Calculations on BaO₂ [P2₁/c] with r²SCAN with spin–orbit coupling yield a valence-band spin splitting Δv of 0.00 meV, a linear-in-k valence-band spin-splitting parameter of 0.00 eV Å, a conduction-band spin splitting of 0.00 meV and a spin-splitting strength α in the conduction band of 0.00 eV Å.
With r²SCAN with spin–orbit coupling, we obtain for ZnSeO₄ [I-4] a valence-band spin splitting Δv of 0.00 meV and a conduction-band spin splitting of 0.00 meV.
Calculations on Sr₂AsO₄Br [Pbcm] with r²SCAN with spin–orbit coupling yield a valence-band spin splitting Δv of 0.00 meV, a linear-in-k valence-band spin-splitting parameter of 0.00 eV Å, a conduction-band spin splitting of 0.00 meV and a spin-splitting strength α in the conduction band of 0.00 eV Å.
With r²SCAN with spin–orbit coupling, we obtain for HgKCsCl₄ [P2₁/m] a valence-band spin splitting Δv of 0.00 meV, a linear-in-k valence-band spin-splitting parameter of 0.00 eV Å, a conduction-band spin splitting of 0.00 meV and a spin-splitting strength α in the conduction band of 0.00 eV Å.
Calculations on As₂SeS₂ [P2₁/c] with r²SCAN with spin–orbit coupling yield a valence-band spin splitting Δv of 0.00 meV, a linear-in-k valence-band spin-splitting parameter of 0.00 eV Å, a conduction-band spin splitting of 0.00 meV and a spin-splitting strength α in the conduction band of 0.00 eV Å.
Calculations on CaGe₃Se₄ [Pm] with r²SCAN with spin–orbit coupling yield a valence-band spin splitting Δv of 5 meV, a linear-in-k valence-band spin-splitting parameter of 0.32 eV Å, a conduction-band spin splitting of 32 meV and a spin-splitting strength α in the conduction band of 0.44 eV Å.
Calculations on NbCsS₄ [C2/c] with r²SCAN with spin–orbit coupling yield a valence-band spin splitting Δv of 0.00 meV, a linear-in-k valence-band spin-splitting parameter of 0.00 eV Å, a conduction-band spin splitting of 0.00 meV and a spin-splitting strength α in the conduction band of 0.00 eV Å.
Calculations on WKCsS₄ [P2₁/m] with r²SCAN with spin–orbit coupling yield a valence-band spin splitting Δv of 0.00 meV, a linear-in-k valence-band spin-splitting parameter of 0.00 eV Å, a conduction-band spin splitting of 0.00 meV and a spin-splitting strength α in the conduction band of 0.00 eV Å.
With r²SCAN with spin–orbit coupling, we obtain for MgPb₂SrCl₈ [P2/m] a valence-band spin splitting Δv of 0.00 meV, a linear-in-k valence-band spin-splitting parameter of 0.00 eV Å, a conduction-band spin splitting of 0.00 meV and a spin-splitting strength α in the conduction band of 0.00 eV Å.
Calculations on Na₆H₅Cl [C2/m] with r²SCAN with spin–orbit coupling yield a valence-band spin splitting Δv of 0.00 meV, a linear-in-k valence-band spin-splitting parameter of 0.00 eV Å, a conduction-band spin splitting of 0.00 meV and a spin-splitting strength α in the conduction band of 0.00 eV Å.
Calculations on CeCs₂I₂Br₄ [I4/mmm] with r²SCAN with spin–orbit coupling yield a valence-band spin splitting Δv of 0.00 meV, a linear-in-k valence-band spin-splitting parameter of 0.00 eV Å, a conduction-band spin splitting of 0.00 meV and a spin-splitting strength α in the conduction band of 0.00 eV Å.
Calculations on C18H16N4Pt [C2/c] with r²SCAN with spin–orbit coupling yield a valence-band spin splitting Δv of 0.00 meV, a linear-in-k valence-band spin-splitting parameter of 0.00 eV Å, a conduction-band spin splitting of 0.00 meV and a spin-splitting strength α in the conduction band of 0.00 eV Å.
With r²SCAN with spin–orbit coupling, we obtain for SnRbI₂Br [P2₁/m] a valence-band spin splitting Δv of 0.00 meV, a linear-in-k valence-band spin-splitting parameter of 0.00 eV Å, a conduction-band spin splitting of 0.00 meV and a spin-splitting strength α in the conduction band of 0.00 eV Å.
Calculations on GaIn₂TlCl₆ [R3] with r²SCAN with spin–orbit coupling yield a valence-band spin splitting Δv of 1 meV, a conduction-band spin splitting of 10 meV and a spin-splitting strength α in the conduction band of 0.14 eV Å.
With r²SCAN with spin–orbit coupling, we obtain for KFr₂SbBr₆ [Fm-3m] a valence-band spin splitting Δv of 0.00 meV, a linear-in-k valence-band spin-splitting parameter of 0.00 eV Å, a conduction-band spin splitting of 0.00 meV and a spin-splitting strength α in the conduction band of 0.00 eV Å.
Calculations on ordered Mg₂.₅Zn₀.₅N₂ [Pmmn] with r²SCAN with spin–orbit coupling yield a valence-band spin splitting Δv of 0.00 meV, a linear-in-k valence-band spin-splitting parameter of 0.00 eV Å, a conduction-band spin splitting of 0.00 meV and a spin-splitting strength α in the conduction band of 0.00 eV Å.